Calculated properties

Si(100)-(2×1), with one OH and one H on each dimer, and every OH on the same side of the row, then modified (OH replaced by Cl: 1.7 per nm²), recoil ejection of Cl from the surface, kick along the outward normal to the Cl atom, which has 1 Cl-Si bond to the surface and lies 0.10 Å below the highest atom, 1.18 nm² cell at 0 K, one trajectory after a recoil of 5.115 eV by r2SCAN molecular dynamics -> peak pull-back force F_max(Cl) 2.38 eV/Å, outward normal displacement of Cl at peak force 0.60 Å, polar ejection angle θ as the Cl clears the surface 18 deg, kinetic energy of Cl parallel to the surface at the moment of escape 0.08 eV, slab kinetic energy as the Cl atom clears the surface 0.26 eV, displacement of the most displaced slab atom as the chlorine atom clears the surface 1.49 Å